First-principles data

t-phase ZrO₂ (space group P42/nmc) (clamped to the polar phase's (001) plane at -1% biaxial strain, in its own lowest orientation) was studied in LDA (remark: not checked against measurements), where its shortest edge of the pseudocubic cell equals 4.966 Å, its middle edge of the pseudocubic cell equals 5.043 Å and its longest edge of the pseudocubic cell equals 5.161 Å.
Within r2SCAN+rVV10, Te-doped monoclinic Hf₀.₅Zr₀.₅O₂ (P21/c) with 3.12% of cation sites substituted (stress-free, one quasi-random Zr16Hf15TeO64 cell) (remark: not checked against measurements) is found to have a shortest edge of the pseudocubic cell of 5.122 Å, a middle edge of the pseudocubic cell of 5.210 Å and a longest edge of the pseudocubic cell of 5.295 Å.
Within PBEsol, the antipolar Pbca phase of ZrO₂ with Sc substituted on 6.25% of the cation sites and 1.56% of the O sites vacant for charge compensation (clamped to the polar phase's (111) plane at -1% biaxial strain, in its own lowest orientation, one quasi-random Zr30Sc2O63 cell) (remark: not checked against measurements) is found to have a shortest edge of the pseudocubic cell of 5.006 Å, a middle edge of the pseudocubic cell of 5.073 Å and a longest edge of the pseudocubic cell of 5.218 Å.
Within r2SCAN, t-ZrO₂ (space group P42/nmc) with 6.25% Ce placed in adjacent cation planes in turn, the planes perpendicular to c of the polar phase (stress-free, Zr30Ce2O64 cell) is found to have a shortest edge of the pseudocubic cell of 5.115 Å, a middle edge of the pseudocubic cell of 5.116 Å and a longest edge of the pseudocubic cell of 5.245 Å.
silicon-doped tetragonal Hf₀.₅Zr₀.₅O₂ (P42/nmc) with 3.12% of cation sites taken by Si and 3.12% of O sites empty without charge compensation (stress-free, one quasi-random Zr16Hf15SiO62 cell) was studied in HSE06 (remark: not checked against measurements; the tetragonal cell is distorted, and is tetragonal only on average), where its shortest edge of the pseudocubic cell equals 5.059 Å, its middle edge of the pseudocubic cell equals 5.067 Å and its longest edge of the pseudocubic cell equals 5.204 Å.
the antipolar Pbca phase of Hf₀.₅Zr₀.₅O₂ with Ca substituted on 3.12% of the cation sites and 1.56% of the O sites vacant for charge compensation (clamped to the polar phase's (001) plane at +3% biaxial strain, in its own lowest orientation, one quasi-random Zr16Hf15CaO63 cell) was studied in r2SCAN (remark: not checked against measurements), where its shortest edge of the pseudocubic cell equals 4.922 Å, its middle edge of the pseudocubic cell equals 5.207 Å and its longest edge of the pseudocubic cell equals 5.427 Å.
Within LDA, monoclinic (P21/c) HfO2 with Sn on 6.25% of the cation sites (clamped to the polar phase's (111) plane at -2% biaxial strain, in its own lowest orientation, one quasi-random Hf30Sn2O64 cell) (remark: not checked against measurements; the monoclinic phase is strongly distorted) is found to have a shortest edge of the pseudocubic cell of 4.975 Å, a middle edge of the pseudocubic cell of 5.101 Å and a longest edge of the pseudocubic cell of 5.295 Å.
Within r2SCAN, monoclinic P21/c HfO₂ (clamped to the polar phase's (001) plane at -2% biaxial strain, in its own lowest orientation) (remark: not checked against measurements) is found to have a shortest edge of the pseudocubic cell of 4.929 Å, a middle edge of the pseudocubic cell of 5.142 Å and a longest edge of the pseudocubic cell of 5.362 Å.
aluminum-doped tetragonal Hf₀.₅Zr₀.₅O₂ (space group P42/nmc) with Al on 6.25% of its cation sites and compensating vacancies on 1.56% of its O sites (clamped to the polar phase's (111) plane at -2% biaxial strain, in its own lowest orientation, one quasi-random Hf15Zr15Al2O63 cell) was studied in PBEsol (remark: not checked against measurements; the tetragonal cell is distorted, and is tetragonal only on average), where its shortest edge of the pseudocubic cell equals 5.069 Å, its middle edge of the pseudocubic cell equals 5.085 Å and its longest edge of the pseudocubic cell equals 5.206 Å.
Er-doped monoclinic Hf₀.₅Zr₀.₅O₂ (P21/c) with Er on 18.8% of cation sites and charge-compensating vacancies on 4.69% of O sites (stress-free, one quasi-random Hf13Zr13Er6O61 cell) was studied in PBEsol (remark: not checked against measurements), where its shortest edge of the pseudocubic cell equals 5.180 Å, its middle edge of the pseudocubic cell equals 5.208 Å and its longest edge of the pseudocubic cell equals 5.322 Å.
Within PBEsol, tetragonal (P42/nmc) Hf0.25Zr0.75O2 with Ca on 3.12% of the cation sites and compensating vacancies on 1.56% of the O sites (stress-free, one quasi-random Zr24Hf7CaO63 cell) (remark: not checked against measurements) is found to have a shortest edge of the pseudocubic cell of 5.073 Å, a middle edge of the pseudocubic cell of 5.074 Å and a longest edge of the pseudocubic cell of 5.166 Å.
gadolinium and tantalum co-doped Hf₀.₅Zr₀.₅O₂, monoclinic P21/c polymorph, 12.5% and 12.5% of cation sites respectively (stress-free, one quasi-random Hf12Zr12Gd4Ta4O64 cell) was studied in r2SCAN+rVV10 (remark: not checked against measurements), where its shortest edge of the pseudocubic cell equals 5.125 Å, its middle edge of the pseudocubic cell equals 5.246 Å and its longest edge of the pseudocubic cell equals 5.274 Å.
HfO₂ + 6.25 at.% Si (cation basis), orthorhombic Pbca, antipolar (clamped to the polar phase's (111) plane at -3% biaxial strain, in its own lowest orientation, one quasi-random Hf30Si2O64 cell) was studied in r2SCAN+rVV10 (remark: not checked against measurements), where its shortest edge of the pseudocubic cell equals 4.935 Å, its middle edge of the pseudocubic cell equals 4.991 Å and its longest edge of the pseudocubic cell equals 5.153 Å.
yttrium and tantalum co-doped HfO₂, monoclinic P21/c polymorph, 3.12% and 3.12% of cation sites respectively (stress-free, one quasi-random Hf30YTaO64 cell) was studied in r2SCAN (remark: not checked against measurements), where its shortest edge of the pseudocubic cell equals 5.119 Å, its middle edge of the pseudocubic cell equals 5.186 Å and its longest edge of the pseudocubic cell equals 5.298 Å.